Computed values

Q: What does CAM-B3LYP give for Cs3KRb2Au3F3 in Cm?
A: The calculated band-gap energy is 3.99 eV.

Task: estimate the GW (G0W0@r2SCAN) result for CsNa2SbSeS3 in Cm.
Answer: calculated band-gap energy 4.14 eV

Task: estimate the DD-PBE0 result for lithium hexafluorotantalate in Fm-3m.
Answer: calculated band-gap energy 12.52 eV

Task: estimate the HSEsol result for Rh2CuAl in P4/mmm.
Answer: calculated band-gap energy 0.00 eV

Task: estimate the PBEsol+SOC result for silver indium telluride in P-4m2.
Answer: calculated band-gap energy 0.00 eV
In the lab, AgInTe2 (I-42d) shows a band gap of 0.95 eV (300 K, thermal gap).

Task: estimate the HLE17 result for GeHf3C3Sn in Pmm2.
Answer: calculated band-gap energy 0.00 eV

Task: estimate the TM result for Rb2LiIrBr6 in P-3m1 (constrained to the Cs2LiIrBr6 lattice).
Answer: calculated band-gap energy 1.75 eV

Task: estimate the PBEsol+SOC result for BaIn2Ga2 in I4/mmm (+1.2% (110) biaxial strain).
Answer: calculated band-gap energy 0.00 eV

Task: estimate the HSE06 result for GaAlB2N4 in Cm.
Answer: calculated band-gap energy 4.17 eV

Task: estimate the vdW-DF-C09 result for PdGeS4 in P2/m (at 4 GPa).
Answer: calculated band-gap energy 0.00 eV

Q: What does HSE06 give for ZrHf3C4 in Pmmm?
A: The calculated band-gap energy is 0.00 eV.

Task: estimate the PBEsol result for TaRhNiCu in I-4m2.
Answer: calculated band-gap energy 0.00 eV